Calculated properties

Calculations on a (0001)-oriented Au2Sb surface (#194) (12.8 Å film) with DFT-LDA (remark: doubtful) yield a work function Φ of 4.39 eV. With AM05, we obtain for a (0001)-oriented slab of iron (about 8 Å thick, with In for the outermost Fe) a work function Φ of 2.60 eV. With r2SCAN meta-GGA, we obtain for a (101)-oriented slab of VCu2 (about 10 Å thick ({331} on the underlying cubic axes), with Ni for the outermost Cu) a work function Φ of 4.48 eV. With WC, we obtain for a (010)-oriented lithium monoarsenide surface (#14) (10.5 Å film) a work function Φ of 4.17 eV. Calculations on the (110) surface of Ba2YMoO6 (Fm-3m) (5.9 Å film) with BEEF-vdW yield a work function Φ of 3.35 eV. With r2SCAN meta-GGA, we obtain for a (110)-oriented slab of TiRuIrAl (about 11 Å thick) a work function Φ of 4.60 eV. With HSE06 hybrid DFT, we obtain for the (100) surface of HfNbSn (I4/mmm) (8.0 Å film) a work function Φ of 4.38 eV. Calculations on a (001)-oriented Ca2AgN surface (#63) (9.8 Å film) with HSE06 hybrid DFT yield a work function Φ of 2.64 eV. With DFT (PBEsol), we obtain for a (100)-oriented Ca2MgNi2 surface (#71) (12.4 Å film) a work function Φ of 3.19 eV. With DFT (PBEsol), we obtain for a (110)-oriented CoNiCu surface (#99) (6.9 Å film) a work function Φ of 4.85 eV. With WC, we obtain for As_S (next to 1 Sn and 2 Ti) in a sheet of Hf2Ti2SnS10 (1 in 30) (remark: doubtful) a work function Φ of 6.12 eV. With HSE06 hybrid DFT, we obtain for the (010) surface of Mg2Ag3In (Cmmm) (6.9 Å film) a work function Φ of 4.22 eV. Calculations on a (100)-oriented slab of MoFePtNi (about 7 Å thick, with Ru for the outermost Fe) with r2SCAN meta-GGA (remark: doubtful) yield a work function Φ of 4.79 eV. With r2SCAN+SOC, we obtain for a (11-20)-oriented Nb3TiC2Ge2 surface (#156) (4.7 Å film) a work function Φ of 3.83 eV. With r2SCAN meta-GGA, we obtain for the (110) surface of PtAl3 (Pnma) (7.6 Å film) a work function Φ of 4.24 eV. Calculations on a (100)-oriented Hf2PdGe2 surface (#127) (13.1 Å film) with r2SCAN meta-GGA yield a work function Φ of 3.57 eV.